Compound	Case	Theory	Remark	Result
gas-phase reaction GaCl2(OtBu) → GaCl(OtBu) + Cl	-	r²SCAN-D4//PBE0-D3(BJ)	not checked against measurements	bond dissociation enthalpy at 298 K 401.2 kJ/mol
gas-phase reaction GeMe3(Me-amd) → GeMe3 + Me-amd	Me-amd: N,N'-dimethylacetamidinato	ωB97M-V//PBE0-D3(BJ)	not checked against measurements; unsure, as CCSD(T) disagrees	bond dissociation enthalpy at 298 K 328.5 kJ/mol; Gibbs energy of reaction at 298 K and 1 bar 271 kJ/mol; Gibbs energy of reaction at 500 K and 1 bar 230 kJ/mol; Gibbs energy of reaction at 700 K and 1 bar 189 kJ/mol
gas-phase reaction Fe(triaz)3 → Fe(triaz)2 + triaz	triaz: 1,3-diisopropyltriazenido	ωB97M-V//PBE0-D3(BJ)	not checked against measurements; the functionals disagree widely; a ground state's spin is unsure	bond dissociation enthalpy at 298 K 190.2 kJ/mol; Gibbs energy of reaction at 298 K and 1 bar 98 kJ/mol; Gibbs energy of reaction at 500 K and 1 bar 36 kJ/mol; Gibbs energy of reaction at 700 K and 1 bar -24 kJ/mol
gas-phase reaction GeF(OH)3 → GeF(OH)2 + OH	-	PBE0-D3(BJ)	not checked against measurements	bond dissociation enthalpy at 298 K 418.5 kJ/mol; reaction entropy at 298 K and 1 bar 149 J/(mol K)
the gas-phase reaction LaCl2(NHMe) → LaCl2 + NHMe	-	ωB97M-V//PBE0-D3(BJ)	not checked against measurements	bond dissociation enthalpy at 298 K 393.7 kJ/mol; Gibbs energy of reaction at 298 K and 1 bar 347 kJ/mol; Gibbs energy of reaction at 500 K and 1 bar 313 kJ/mol; Gibbs energy of reaction at 700 K and 1 bar 279 kJ/mol
gas-phase reaction Rh(allyl)(C2H4)2 → Rh(C2H4)2 + allyl	-	r²SCAN-D4//PBE0-D3(BJ)	not checked against measurements	bond dissociation enthalpy at 298 K 255.6 kJ/mol
gas-phase reaction AsEtCl2 → AsCl2 + Et	-	ωB97M-V//PBE0-D3(BJ)	-	bond dissociation enthalpy at 298 K 253.2 kJ/mol; Gibbs energy of reaction at 298 K and 1 bar 196 kJ/mol; Gibbs energy of reaction at 500 K and 1 bar 157 kJ/mol; Gibbs energy of reaction at 700 K and 1 bar 119 kJ/mol
gas-phase reaction SnF4(NH3) → SnF4 + NH3	-	PBE0-D3(BJ)	not checked against measurements	bond dissociation enthalpy at 298 K 115.0 kJ/mol; reaction entropy at 298 K and 1 bar 134 J/(mol K)